First-principles data

Ga6SbPS4 (C2/m)
functional: DFT-PBE
⟨dNN⟩ (S site, 6-fold coordination): 2.693 Å

SnGe3S4 (Cm)
functional: DFT-PBEsol
⟨dNN⟩ (S site, 6-fold coordination): 2.829 Å